Calculated properties

Ag at the Σ3 (111)[1-10] symmetric tilt grain boundary in bcc W, substituting for W, 5.75 solute atoms per nm² by PBEsol + SOC + Landauer transport (remark: the same calculation in r2SCAN missed its lab check on pure metals' clean boundaries; may not be converged) -> RA_doped − RA_clean 0.45 fΩ m², area-specific resistance 1.90 fΩ m², mean electron reflection probability 60.1 %, area-normalised Landauer conductance, G/A 0.3169 ×10¹⁵ S/m²
amorphous In-Ga-Zn oxide (In:Ga:Zn = 1:3:2), Zn atom (neighbours O at 1.88, 1.92 and 1.93 Å; nearest metal Zn at 2.80 Å; 2.32 Å from the defect) at an O vacancy with one H 4.2 Å away (charge 0; as H on metal; the missing O was bonded to 2 In and 1 Ga; the metals nearest to the vacant site are Ga at 1.9 Å, Zn at 1.9 Å, Zn at 2.3 Å, In at 3.1 Å and Ga at 3.8 Å) by HSE06 on r2SCAN geometries (remark: not checked against measurements; a learned potential made the glass; the isotropic part lacks core polarization; this form is never the stable one in HSE06) -> A_iso(⁶⁷Zn) 15.1 MHz, ⁶⁷Zn hyperfine principal value (smallest in magnitude) 12.4 MHz, ⁶⁷Zn HFC tensor principal value of intermediate magnitude 13.8 MHz, largest-magnitude principal value of the ⁶⁷Zn hyperfine tensor 19.0 MHz
TaF5/TaSi2(10-12) (Si termination, CH3 precoverage 6.5 nm⁻²), 1.53 nm² cell by rev-vdW-DF2 (remark: this method missed its lab check on clean surfaces; the surface itself rearranges) -> adsorption energy ΔE_ads (exothermic negative) -0.44 eV
cubic BP, Co_i center, charge +1, 2 unpaired electrons, no free-carrier scattering by PBEsol (partly with r2SCAN force constants) + T-matrix and Boltzmann transport (remark: the same calculation in r2SCAN missed its lab check on dopants that give free carriers; leaves out scattering by the defect's spin or reorientation; from a small supercell, whose images affect the defect strongly) -> number density of defects degrading the 300 K lattice thermal conductivity by 10% 1.8e+18 cm^-3, number density of defects degrading the 300 K lattice thermal conductivity by 50% 4e+19 cm^-3
hydrogenated amorphous carbon with 36 atomic percent hydrogen (simulated as C96H54), reaction C=C + HBr → C(Br)-CH of one molecule with one C=C bond, at one 1.34 Å bond picked as typical, with the attacked C bonded to 1 H and 2 C, and the double bond's other C to 3 C at angles of 114° and 123° to the bond by r2SCAN+rVV10 (remark: not checked against measurements; the glass is a bond-switching model; other bonds change too; the molecule is no longer intact at the start) -> reactant complex energy with respect to the isolated molecule and the empty glass 0.11 eV
gas-phase ion-pair formation e⁻ + LaCp2(SiH3) → LaCp2⁺ + SiH3⁻ + e⁻ by ωB97M-V//ωB97X-D3(BJ) (remark: not checked against measurements) -> thermochemical onset at 0 K 5.78 eV
Si(100)-(2×1) fully covered by NH2–Si–Si–H dimers, all oriented the same way within the row, etch step (*Si)2(*SiH)Si(NH2) + HF(g) + HF(g) → (*Si)2(*SiH)SiF + HF(g) + NH3(g) (HF replacing NH2, with a second HF as the proton's relay), 1.18 nm² cell by RPBE//r2SCAN+rVV10 (remark: r2SCAN+rVV10 missed its lab check on barriers; a higher saddle may lie on the way; the saddle covers only a later part of the step) -> ΔE‡ relative to the adsorbed reactants 0.42 eV, transition state energy E_TS referenced to the free reactants -0.52 eV, overall activation energy (maximum energy rise from any state to any later state, desorption included) 0.42 eV
Ir(111)-(2×2) with 0.25 ML of O in fcc sites, N atom (bonded to 3 C and Al) of intact adsorbed AlH3(NMe3), coverage 0.98 per nm² by RPBE ΔSCF on r2SCAN+rVV10 geometries (remark: not checked against measurements; at best metastable, as a reacted form is lower) -> core-level N 1s binding-energy shift (relative to N bonded to 3 C and Al in gaseous AlH3(NMe3), after adding the adsorbate-free surface's work function) -1.60 eV
TiSi in Pnma, Ni migration by the vacancy mechanism, on Ti's site, paired with a vacancy of Ti, axes b < c < a by optB86b-vdW on r2SCAN geometries (remark: not checked against measurements; activation energies built on it missed their lab check) -> migration barrier E_m (∥ [010]) 3.13 eV, upper bound on the 3D migration barrier 3.58 eV, energy of the highest solute–vacancy exchange transition state above the lowest-energy solute–vacancy pair 0.86 eV
zinc-blende GaAs in F-43m, Ga on As's site next to Si on As's site, charge -1, Cs symmetry, local vibrational mode: the 3rd highest of 3 by HSE06 at r2SCAN's lattice (remark: the structure may be metastable in r2SCAN) -> harmonic mode frequency ω (64-site supercell, Brillouin zone sampled at one point) 321 1/cm
Co(iPr-amd)2 adsorbed on Co/Si-terminated CoSi(100) precovered with 20.5 Co per nm², 1.56 nm² cell, iPr-amd: N,N'-diisopropylacetamidinate by RPBE//rev-vdW-DF2 (remark: the same calculation in rev-vdW-DF2 missed its lab check on clean surfaces; may include the slab's own magnetism; may be bound too weakly, as this method favours another spin) -> adsorption energy ΔE_ads (exothermic negative) -0.49 eV
wurtzite ZnO in P63mc, Ga on Zn's site next to N on O's site, charge +1, spin 1/2, about Cs symmetry, nucleus: O with 4 Zn at 1.97 to 1.99 Å, 3.13 Å from the atom with the most spin, mean of 2 alike by PBEsol on HSE06 geometries -> isotropic hyperfine parameter a for ¹⁷O -6.33 MHz, ¹⁷O dipolar hyperfine coupling T (A∥ = a_iso + 2T) -8.03 MHz, ¹⁷O quadrupole coupling constant -0.56 MHz, net unpaired spin inside the atomic Voronoi polyhedron 0.049 electrons
fluorinated monoclinic HfO2(-111) surface (18.3 F/nm²), N atom (bonded to 2 C and Ta, and to Hf of the surface; N-C 1.48 to 1.49 Å, N-Ta 2.26 Å, N-surface Hf 2.28 Å) of intact adsorbed Ta(NMe2)5, coverage 0.76 per nm² by PBEsol ΔSCF on r2SCAN+rVV10 geometries (remark: its lab check passed, but had no case like this; the surface is metastable, as it has a lower form; a bond of the surface opens) -> BE(N 1s) relative to E_vac of the surface prior to adsorption (single-line experimental calibration) 405.56 eV
SiOC(CH3)(CHC(CH3)(O))/Rh(100) by r2SCAN+rVV10//rev-vdW-DF2 (remark: the same calculation in rev-vdW-DF2 missed its lab check) -> E_f (vs. CH4(g), H2O(g), SiH4(g), H2(g)) 1.82 eV
RuH2(PF3)4/RuAl(100) (Al termination, CH3CH(CH2)CH3 precoverage 1.9 nm⁻²), 1.61 nm² cell by optB88-vdW//rev-vdW-DF2 (remark: the same calculation in rev-vdW-DF2 missed its lab check on clean surfaces; an adsorbed state may be short-lived) -> adsorption energy ΔE_ads (exothermic negative) -1.20 eV
perovskite BaTiO3 with 1 Ti replaced by Sc and 1 O by F in a supercell of 8 formula units, lowest arrangement found, stress-free, space group Cm, pseudocubic axes a ≤ b ≤ c by DFT (PBEsol) (remark: not checked against measurements; the cell is polar, so this may be a frozen ferroelectric's response; includes local shifts around the defects) -> ionic contribution to the polarization based on formal charges 21.3 μC/cm2
clean Ag(111), ordered monolayer of the alcohol C4H10O (R-OH → RO* + ½ H2, R = butyl), 5.56 molecules per nm², 2 per cell by rev-vdW-DF2 (remark: this kind of calculation missed its lab check; such tilts were far too large) -> mean chain tilt from the substrate normal 35.5 deg
N2O adsorbed on Mo(110) precovered with 2.3 acac per nm², 1.75 nm² cell, acac: acetylacetonate by r2SCAN+rVV10//rev-vdW-DF2 (remark: the same calculation in rev-vdW-DF2 missed its lab check on clean surfaces; the layer rearranges into a higher form than its reference, and a lower one may exist; an adsorbed state may be short-lived; it may split as it lands; the layer has a lower arrangement that the search missed) -> adsorption energy ΔE_ads (exothermic negative) -3.08 eV
aqueous oxidation of the Si-Si bond of Si(BH3⁻)(SiH3)(OH)-SiH3 (a cluster model of silicon with boron) by peracetic acid, 3 further explicit waters, etchant at 1 mol/L, one-step oxidation by LC-ωPBE-D3(BJ)/SMD//B3LYP-D4 (remark: this method missed its lab check) -> Gibbs free energy barrier at 25 °C (largest rise from the reactants or any preceding minimum) 110.7 kJ mol⁻¹, log10 of the pseudo-first-order Eyring rate constant per bond in s⁻¹ at 25 °C and 1 mol/L etchant -6.6
the reaction Ru(C6H6)(chd)* → Ru(cyclo[CH2CHCHCHCHCH])(C6H6)* + H* on Ru(10-15) precovered with 5.9 O per nm², 1.69 nm² cell, chd: 1,3-cyclohexadiene by rev-vdW-DF2 (remark: this method missed its lab check on clean surfaces' barriers; the barrier may be far too high, as the path may not begin at the reactant's lowest pose; the layer rearranges into a higher form than its reference, and a lower one may exist; the search may have missed a lower arrangement of the layer; the barrier may be too low, as DFT didn't follow the whole path) -> apparent activation energy relative to the gas-phase reactant -2.68 eV
ordered Hf0.5Zr0.5O2 in P-1, #2, Er_Zr center, an ordered alloy by DD-RSH-CAM -> Er–O nearest-neighbour bond length for charge +1 2.17 Å, off-center displacement of Er (charge state +1) 0.20 Å, Er–O nearest-neighbour bond length for charge -1 2.17 Å, off-center displacement of Er (charge state -1) 0.04 Å
α-quartz GeO2 in P3121, Al on Ge's site next to interstitial H, in its lowest form at each charge by hybrid DFT (HSE06) (remark: the supercell may bias an open shell's anisotropy; not checked against measurements) -> CTL (+1/0) referenced to the valence band edge, cell volume changed hydrostatically by -1.5% 0.609 eV, CTL (+1/0) referenced to the valence band edge, cell volume changed hydrostatically by +1.5% 0.584 eV, ε(+1/0) − E_VBM at -2% biaxial (001) strain 0.628 eV, ε(+1/0) − E_VBM at +2% biaxial (001) strain 0.542 eV, CTL (+1/0) from the valence band edge at -1% strain, [100] uniaxial loading, most favourable orientation 0.598 eV, CTL (+1/0) from the valence band edge at +1% strain, [100] uniaxial loading, most favourable orientation 0.589 eV
Zn/Ge co-doped rocksalt GaN with 16.7% Zn and 16.7% Ge on the cation sites, stress-free, one quasi-random Ga32Zn8Ge8N48 cell by r2SCAN+rVV10 -> Bader charge of Ga (average) 1.75 e, Bader charge of Ge (average) 2.12 e, Bader charge of Zn (average) 1.22 e, Bader charge of N (average) -1.73 e
Ga-site-doped GaN (P63mc, [Hg]/([Hg]+[Ga]) = 2.78%, N_Hg = 1.2×10²¹ cm⁻³), periodic array of neutral dopants, at the undoped r2SCAN lattice, no spin-orbit coupling by HSE06 on r2SCAN geometries (remark: not checked against measurements; one dopant per cell can't show mixed charge states) -> ratio of free-carrier concentration in the host bands to dopant concentration 0.00
Cp2Mg on the bare (110) face of Ta, coverage 0.81 per nm², intact by rev-vdW-DF2 (remark: partly dissociated, with a bond stretched by over 18%; at best metastable, as a reacted form is lower in r2SCAN+rVV10) -> min. d(C–Ta), adsorbate C to surface Ta 2.12 Å
bare β-Si3N4(0001), Al atom (bonded to 3 N of the surface) of reacted AlEt3 (split into Al (on N) and 3 × C2H5 (on Si)), coverage 0.67 per nm² by r2SCAN+rVV10 (remark: the surface is metastable, as it has a lower form; other products may be lower) -> Al–N bond length to the surface 1.88 Å, vertical position with respect to the top non-H surface atom prior to adsorption -0.4 Å
clean Cu(111), Cl atom (in AlCl2; bonded to Al, and to Cu of the surface) of the adsorbed product of the step AlCl3 → AlCl2* + Cl*, coverage 1.14 per nm² by RPBE ΔSCF on r2SCAN+rVV10 geometries (remark: not checked against measurements; the product may have lower forms) -> ΔBE(Cl 2p3/2) vs. Cl bonded to Al in AlCl3(g) (adsorbate-free surface work function Φ added) -3.19 eV
bixbyite In2O3, Si_In–N_O center, in its lowest form at each charge by DD-r2SCAN (remark: the supercell may bias an open shell's anisotropy; not checked against measurements) -> algebraically smallest eigenvalue of P_ij, the elastic dipole tensor, in the +3 charge state with E_F at the valence-band edge (positive if the crystal expands) -7.0 eV, median eigenvalue of P_ij for q = +3 and E_F = E_v (positive = lattice expansion) -0.8 eV, P_max(q = +3, E_F = E_VBM), largest eigenvalue of the elastic dipole tensor (positive = expansion) 6.8 eV
gaseous TaH2(GeH3)Cp2 by ωB97X-D3(BJ) -> dipole moment μ 5.37 D
Pd2Si in P-62m, Ge migration by the vacancy mechanism, on Pd's site, paired with a vacancy of Pd by optB86b-vdW on r2SCAN geometries (remark: not checked against measurements; the host rearranges differently round the pair and the lone vacancy) -> binding energy of the solute–vacancy pair (positive values mean binding) 0.41 eV
clean Co(0001), P atom (bonded to 3 H, and to 2 Co of the surface) of intact adsorbed PH3, coverage 1.19 per nm² by PBEsol ΔSCF on r2SCAN+rVV10 geometries (remark: not checked against measurements; at best metastable, as a reacted form is lower) -> E_B(P 2p3/2) + Φ(adsorbate-free surface) − E_B(P 2p3/2 of P bonded to 3 H in gas-phase PH3) -1.66 eV
Cl-terminated Si0.5Ge0.5(100)-(2×1) (one Cl per dimer atom), one impact of a neutral 25 eV Ar atom, incident along the normal, aimed at a point 0.1 Å from the highest Si atom, on a line that passes 0.64 Å from Cl 1.9 Å above the top and 0.10 Å from Si at the top, slab at 0 K, at the moment of the greatest force on the projectile by RPBE on r2SCAN geometries (remark: not checked against measurements; one trajectory, not a mean) -> potential energy referenced to the undisturbed surface and a distant projectile 11.70 eV